Calculated properties

According to BEEF-vdW, a (110) surface slab of NbMo (about 9 Å thick, with Ti for the outermost Nb) has a workfunction of 4.4 eV.
According to r2SCAN+SOC, the (110) face of CsRbTe₃ in Cmc2₁ (13.7 Å film) (remark: doubtful: it includes the strain energy of another functional's geometry) has a surface energy γ of 0.2 J m-2.
According to r2SCAN, the (100) face of Y₃GeC in Cmcm (3.7 Å film) has a calculated bandgap energy of 0.0 eV.
According to PET-OMat-S (machine-learned potential), a neutral W-on-V antisite (site 2 of 2) in TaWV2S8 in P3m1 (36-atom cell, from the pure elements) (remark: doubtful: it includes the strain energy of another functional's geometry) has a formation energy of 0.2 eV.
At the r2SCAN+D3(BJ) level, an isolated sheet of HfTaS₂Se₂ in Cm (1 layer) shows an electronic density of states near the Fermi level (within about 0.2 eV) of 0.375 states/eV per atom.
At the TM level, Mg₂AuGa₂ in C2/m shows an electronic density of states near the Fermi level (within about 0.4 eV) of 0.311 states/eV per atom.
According to PBEsol, the (100) face of BeCd₃Te₄ in I4̄2m (6.3 Å film) has a CBM depth below vacuum of 4.5 eV.
At the BLYP level, the (001) face of Mg₃WN₃ in Cmcm (11.1 Å film) (remark: doubtful: it includes the strain energy of another functional's geometry) shows a surface energy γ of 0.7 J m-2.